Within r2SCAN + T-matrix and Boltzmann transport, gold on the silicon site (Au_Si) in 4H-SiC (4H polytype, hexagonal (h) Si site, charge -1, 2 unpaired electrons, no free-carrier scattering, 1e20 defects/cm³) (remark: this method missed its lab check on dopants that give free carriers; the defect's scattering is probably a little low; leaves out scattering by the defect's spin or reorientation; the force constants are rough; sensitive to a small gap between the defect's levels) is found to have a lattice thermal conductivity perpendicular to the c axis at 300 K of 87.2 W/(m·K) and a lattice thermal conductivity along the c axis at 300 K of 88.1 W/(m·K).
Within HSE06 hybrid DFT, Ge on Si's site next to N on O's site in α-quartz SiO2 (space group P3221) (charge 0, spin 1/2, about C1 symmetry, nucleus: Ge with 3 O at 1.73 Å and 1 N at 1.80 Å, part of the defect, 1.8 Å from the atom with the most spin) (remark: the isotropic part lacks core polarization) is found to have a ⁷³Ge A-tensor principal component with the smallest absolute value of 21.3 MHz, a principal HFCC A(⁷³Ge), intermediate in magnitude of 22.8 MHz and a ⁷³Ge A-tensor eigenvalue of largest magnitude of 23.7 MHz.
gaseous TiCl(OMe)3 (name: chlorotrimethoxotitanium) was studied in ωB97X-D3(BJ), where its distance between the titanium and chlorine atoms equals 2.241 Å, its center-to-ligand Ti-O separation equals 1.771 Å, its Cl–Ti–O valence angle equals 110 deg and its oxygen–titanium–oxygen angle equals 109 deg.
The reaction [C2H3O2]* + Ru(dmpd)2 → dmpd* + [C2H3O2]Ru(dmpd) (Ru(dmpd)2 = bis(2,4-dimethylpentadienyl)ruthenium) at a full inhibitor layer of acetic acid (bound by AcOH + NH2* → C2H3O2* + NH3; 4.3 per nm²) on amorphous Si3N4 with 4.3 NH2 and 4.3 NH per nm² (1.16 nm² cell, gas at 10 Pa) was studied in transition-state theory on ωB97M-V//r2SCAN+rVV10 (remark: not checked against measurements; from a constrained structure, not a true saddle; its edge-sharing tetrahedra may be unusually reactive; one patch of a glass that a learned potential made; the slab has a lower form; with estimated vibrations), where its log10 k_fwd (k_fwd in s⁻¹, adsorbed reactant) at 250 °C equals -40.7.
Hf(OiPr)4 adsorbed on W(110), with half a layer of O in threefold hollows (2×1) (coverage 0.59 per nm², intact) was studied in vdW-DF2 (remark: not checked against measurements; counts from the monomer, though the vapour can be largely dimers), where its E_ads (negative for stable adsorption) equals -1.83 eV.
Within rev-vdW-DF2, a substitutional In atom in the top layer of Pt(111) is found to have an In height above the topmost atoms of the clean surface of 0.35 Å, a deviation of the indium atom from the regular lattice position of 0.35 Å, an In–Pt NN distance of 2.83 Å, a QTAIM charge of In of 0.86 e and a max. host atom displacement of 0.05 Å.
a single Co adatom on Cu(100) with 0.25 ML Al substituted into the top layer was studied in transition-state theory on r2SCAN+rVV10 (remark: not checked against measurements; the added element's arrangement is assumed), where its hop frequency per pathway in the easiest direction at 25 °C equals 24 s⁻¹, its hop frequency per pathway in the easiest direction at 100 °C equals 4300 s⁻¹, its hop frequency per pathway in the easiest direction at 250 °C equals 1.6e+06 s⁻¹ and its hop frequency per pathway in the easiest direction at 400 °C equals 4.3e+07 s⁻¹.
An O atom (bonded to 2 In and 2 Zn at 2.03 to 2.16 Å) in low-density non-crystalline InGaZnO4 (mass density 5.24 g/cm³) (defect-free, quenched sample 2) was studied in r2SCAN with semicore states (remark: such values missed their lab check; a learned potential made the glass; the sign means little, as η is near 1), where its oxygen-17 quadrupolar coupling C_Q equals 2.22 MHz.
Within optB88-vdW//rev-vdW-DF2, decomposition of adsorbed CCHC(C)CHC to adsorbed CCHCCHC and adsorbed atomic carbon on the Ru(10-11) surface (remark: not checked against measurements) is found to have a reaction energy at infinite separation of the adsorbed species of -0.04 eV.
Within r2SCAN meta-GGA, an O atom (bonded to 4 Zn; 3.06 Å from the defect) at interstitial H (charge -1; as a hydroxyl; nearest metals Zn at 2.4 Å, Zn at 2.5 Å, Zn at 2.5 Å, Zn at 2.6 Å and Zn at 2.7 Å) in amorphous In-Zn-O with In:Zn = 1:5 (remark: such values missed their lab check; a learned potential made the glass; metals trap two of the electrons, and in HSE06 such forms are almost never as stable as charge +1; includes a lasting rearrangement of the glass) is found to have an oxygen-17 quadrupolar coupling C_Q of 1.01 MHz and an asymmetry parameter η of the electric field gradient tensor of 0.82.
Within r2SCAN meta-GGA, cadmium on the gallium site adjacent to silicon on the gallium site (Cd_Ga–Si_Ga) in wurtzite GaN (net spin 1 μB at charge +1 and 0 μB at charge 0) (remark: one charge would lose its carrier to a band; depends on the cell's size; such values missed their lab check) is found to have a reorganisation energy λ for q = +1, starting at the q = 0 equilibrium geometry of 0.18 eV, a HR factor, q = +1, starting at the q = 0 geometry of 2.8, an effective phonon energy at charge +1, +1/0 configuration coordinate of 29 meV, a reorganisation energy λ for q = 0, starting at the q = +1 equilibrium geometry of 0.20 eV, a HR factor, q = 0, starting at the q = +1 geometry of 3.1 and an effective phonon energy at charge 0, +1/0 configuration coordinate of 39 meV.
Within r2SCAN with HSE06 band edges + a polaron self-interaction correction, calcium on the aluminum site (Ca_Al) in sapphire (Al2O3) (remark: the host's gap may be too narrow; this method missed its lab check) is found to have an E(0/-1) - E_VBM of 1.85 eV and an E_CBM - E(0/-1) of 6.26 eV.
Within ωB97X-D3(BJ), gaseous GaF3(thf) (name: trifluoro(tetrahydrofuran)gallium) is found to have a Ga Hirshfeld charge of 0.62 e, a least positive Hirshfeld charge at a single F center of -0.33 e, a most positive fluorine Hirshfeld atomic charge of -0.32 e and a Hirshfeld charge on the tetrahydrofuran ligand of 0.35 e.
wurtzite-type AlN with lanthanum substituted on 16.7% of the cation sites ((0001) film at -1% biaxial strain, one quasi-random Al40La8N48 cell) was studied in r2SCAN meta-GGA (remark: not checked against measurements), where its open-circuit LA velocity along c, v_L^D equals 8.84 km/s.
H_i defect in amorphous In-Zn oxide, cation ratio In:Zn = 1:2 (charge +1, as a hydroxyl whose O is bonded to Zn at 2.00 Å, In at 2.17 Å, In at 2.24 Å, with the next O 1.53 Å from H) was studied in r2SCAN meta-GGA (remark: a learned potential made the glass; this method's wavenumbers just missed their lab check), where its harmonic O–H stretch wavenumber equals 2631 cm^-1, its r(O–H) equals 1.020 Å and its net atomic charge of H from Bader analysis equals 0.61 e.
Within DFT-LDA, rutile TiO2 with 1 Si for Ti in 8 formula units ((110) film clamped to the lattice of MoO2, space group Cm) (remark: not checked against measurements; for one orientation of the dopants) is found to have a strain energy relative to the unstrained cell of 139.2 meV per formula unit, a mean of the two in-plane principal stresses (tension taken as positive) of -4.8 GPa, an in-plane strain imposed via the basal lattice parameter (positive = tensile) of 6.83 % and an in-plane strain ε_c imposed through lattice constant c (tensile > 0) of -4.72 %.